Simulation summary

Crystal  Space group  System  Functional  Remark  Result
ordered MoSe$_{1.5}$Te$_{0.5}$  P$\bar{1}$  P$\bar{1}$ ordering, 41% unlike pairs  rVV10  -  average DOS within approximately ±0.4 eV of the Fermi level 0.350 states/eV per atom; energy difference ΔE with respect to the Pm ordered configuration 5.589 meV/atom
AgCu2O4  Imma  -1.5% biaxial strain in the (010) plane  rSCAN  -  average DOS within approximately ±0.4 eV of the Fermi level 0.435 states/eV per atom
Ni$_7$PtCuFe$_3$  Pmmm  -  BEEF-vdW  -  average DOS within approximately ±0.4 eV of the Fermi level 0.930 states/eV per atom; spin polarization around the Fermi energy -64.16 %; largest on-site spin moment 2.995 Bohr magnetons
Ag10Au2In3Sn  Pmmm  -  DFT (r2SCAN)  doubtful  average DOS within approximately ±0.4 eV of the Fermi level 0.333 states/eV per atom
Ge5Si5C2  Cm  -  GFN1-xTB (tight binding)  -  average DOS within approximately ±0.4 eV of the Fermi level 0.165 states/eV per atom
Au$_4$CdMg$_3$Ba$_3$  Cm  -  DFT (r2SCAN)  -  average DOS within approximately ±0.4 eV of the Fermi level 0.528 states/eV per atom
RhLuNaSb  P4$_2$22  -  mBEEF  -  average DOS within approximately ±0.4 eV of the Fermi level 0.365 states/eV per atom
Co$_8$Hf  I4/mmm  non-spin-polarized  DFT (r2SCAN)  -  average DOS within approximately ±0.4 eV of the Fermi level 2.013 states/eV per atom
Pt$_7$Nb$_6$  R$\bar{3}$m  -  HISS  -  average DOS within approximately ±0.4 eV of the Fermi level 0.638 states/eV per atom
Ir$_3$Ru$_3$ZrHf$_2$Sc$_3$  Imm2  -  hybrid DFT (HSE06)  -  average DOS within approximately ±0.4 eV of the Fermi level 0.176 states/eV per atom
Al$_3$Ru$_4$Nb  I4/mmm  -  vdW-DF  -  average DOS within approximately ±0.4 eV of the Fermi level 0.520 states/eV per atom
VZr$_2$Hf$_3$N$_6$  P3m1  (0001) plane strained biaxially by +2%, remaining dimensions unchanged  DFT (PBEsol)  -  average DOS within approximately ±0.4 eV of the Fermi level 0.439 states/eV per atom; total energy per atom referenced to zero strain 17.62 meV/atom; mean in-plane normal stress in the tension-positive convention 12.09 GPa
Co$_3$V  P6$_3$/mmc  (10$\bar{1}$0) plane strained biaxially by -3%, remaining dimensions unchanged  r²SCAN+rVV10  -  average DOS within approximately ±0.4 eV of the Fermi level 0.732 states/eV per atom; total energy per atom referenced to zero strain 43.89 meV/atom; mean in-plane normal stress in the tension-positive convention -24.32 GPa
BiAu$_4$In$_2$Sb  Amm2  +1.6% uniaxial deformation along [010], cell otherwise fixed  DFT (r2SCAN)  -  average DOS within approximately ±0.4 eV of the Fermi level 0.379 states/eV per atom; uniaxial tensile stress (negative in compression) 1.429 GPa
WTiSn2Te8  C2/m  -  r²SCAN-L  -  average DOS within approximately ±0.4 eV of the Fermi level 0.629 states/eV per atom
ordered Ru$_3$Al$_{2.5}$Ga$_{1.5}$  Pm  at the lattice parameters of Co$_6$Al$_5$Ga$_3$  DFT (PBEsol)  -  average DOS within approximately ±0.4 eV of the Fermi level 0.457 states/eV per atom